DFT results

ZnMnO3 [Pnma]
functional: r²SCAN+U
average manganese spin moment with its induced spin polarisation included: 3 μ_B

RbCuMoCl6 [C2]
functional: r²SCAN+U+rVV10
average copper spin moment with its induced spin polarisation included: 1 μ_B
average molybdenum spin moment with its induced spin polarisation included: 3 μ_B

RbGdSe$_4$ [P4/nbm]
functional: r²SCAN+rVV10
average gadolinium spin moment with its induced spin polarisation included: 7 μ_B

VF$_4$ [I4/mmm]
functional: r²SCAN+U+rVV10
average vanadium spin moment with its induced spin polarisation included: 1 μ_B

GdCl$_2$F [C2/c]
functional: r2SCAN
average gadolinium spin moment with its induced spin polarisation included: 7 μ_B

MoPt$_{12}$In$_3$ [P4/mmm]
functional: r2SCAN
average molybdenum spin moment with its induced spin polarisation included: 0.69 μ_B

Mn$_3$InI$_8$ [R$\bar{3}$m]
functional: r2SCAN
average manganese spin moment with its induced spin polarisation included: 4.84 μ_B

Rb2MnBr4 [I4/mmm]
functional: r²SCAN+U+rVV10
average manganese spin moment with its induced spin polarisation included: 5 μ_B

EuBeH$_4$ [Pnma]
functional: r²SCAN+U
average europium spin moment with its induced spin polarisation included: 7 μ_B

Ba$_2$HfVO$_6$ [I4/mmm]
functional: r²SCAN+U
average vanadium spin moment with its induced spin polarisation included: 1 μ_B

V$_6$AuSn [Pm$\bar{3}$]
functional: r2SCAN
remark: With all its spins parallel, the crystal lies 49 meV per spin above this order in r2SCAN, which is far less than in the model. So its spins don't follow the model, and none of these values can be relied on
average vanadium spin moment with its induced spin polarisation included: 1.66 μ_B

NiCo2F6 [P42/mnm]
functional: r²SCAN+U
average nickel spin moment with its induced spin polarisation included: 2 μ_B
average cobalt spin moment with its induced spin polarisation included: 3 μ_B

Y$_3$ScZn$_2$ [P4/mmm]
functional: r2SCAN
average scandium spin moment with its induced spin polarisation included: 2.28 μ_B

BiNiIn2O6 [R3]
functional: r2SCAN
average nickel spin moment with its induced spin polarisation included: 1.19 μ_B

K$_3$Na$_2$IrO$_6$ [C2/m]
functional: r2SCAN
average iridium spin moment with its induced spin polarisation included: 1.98 μ_B

SrFeOSe [Cmc21]
functional: r2SCAN
average iron spin moment with its induced spin polarisation included: 4 μ_B